DFT results

At the r2SCAN level, TaTbNd₂N₄ (201̄) (C2/c) (remark: on (20−1), N next to Nd, H to N) shows a DFT-r2SCAN energy of side-by-side NH₃ dissociation products of -1.11 eV.

At the r2SCAN level, AlFe₄Si₃ (101̄1) (R3) (remark: on the FeAl side of (10−11), next to Al and Fe) shows a DFT-r2SCAN energy of side-by-side NH₃ dissociation products of -1.31 eV.

According to r2SCAN, Ti₅CN₄ (101̄10) (R3̄m) (remark: on (1 0 −1 10), N next to Ti, H to N) has a DFT-r2SCAN energy of side-by-side NH₃ dissociation products of 0.16 eV.

At the r2SCAN level, Eu₂Ca₃C₃P₂ (010) (Pnma) (remark: on (010), N next to Ca and Eu, H to P) shows a DFT-r2SCAN energy of side-by-side NH₃ dissociation products of -1.07 eV.

According to r2SCAN, Sn₃Sc (100) (Cmcm) (remark: on the ScSn2 side of (100), N next to Sc, H to Sc and Sn) has a DFT-r2SCAN energy of side-by-side NH₃ dissociation products of -2.14 eV.

According to r2SCAN, ordered Ca₂Ge₀.₅Si₀.₅ (010) (Pmc2₁) (remark: on (010), N next to Ca, H to Si) has a DFT-r2SCAN energy of side-by-side NH₃ dissociation products of -1.70 eV.

According to r2SCAN, the (001) surface of YMnSi (P4/nmm) (remark: on (001), next to Y) has a DFT-r2SCAN energy of side-by-side NH₃ dissociation products of -1.81 eV.

According to r2SCAN, GaY₄CaS₄ (001) (I4/m) (remark: on (001), N next to Ca and Y, H to Ga and Y) has a DFT-r2SCAN energy of side-by-side NH₃ dissociation products of -1.09 eV.

According to r2SCAN, Ni₃Th₃Sb₄ (110) (I4̄3d) (remark: on (110), nearest to Ni) has a DFT-r2SCAN energy of side-by-side NH₃ dissociation products of -2.27 eV.

According to r2SCAN, the (110) surface of Co2ZrIn (Fm-3m) (remark: on (110), nearest to Co) has a DFT-r2SCAN energy of side-by-side NH₃ dissociation products of -1.94 eV.

According to r2SCAN, the (210) surface of Sc2SnO (Pnma) (remark: on (210), next to Sc) has a DFT-r2SCAN energy of side-by-side NH₃ dissociation products of -1.00 eV.

According to r2SCAN, perovskite TiYO₃ (100) (Pnma) (remark: on (100), N next to Ti and Y, H to O) has a DFT-r2SCAN energy of side-by-side NH₃ dissociation products of -1.25 eV.

According to r2SCAN, WTaB₂ (210) (P2₁/m) (remark: on (210), N next to Ta, H to B, Ta and W) has a DFT-r2SCAN energy of side-by-side NH₃ dissociation products of -1.43 eV.

At the r2SCAN level, the (100) surface of UZr3C4 (I4132) (remark: on (100), N next to U and Zr, H to C) shows a DFT-r2SCAN energy of side-by-side NH₃ dissociation products of -0.97 eV.

According to r2SCAN, Sc₂CSe (101̄4) (R3̄m) (remark: on (10−14), N next to Sc, H to C) has a DFT-r2SCAN energy of side-by-side NH₃ dissociation products of -1.06 eV.

According to r2SCAN, AlFeCo₂ (110) (Fm3̄m) (remark: on (110), next to Co and Fe) has a DFT-r2SCAN energy of side-by-side NH₃ dissociation products of -1.24 eV.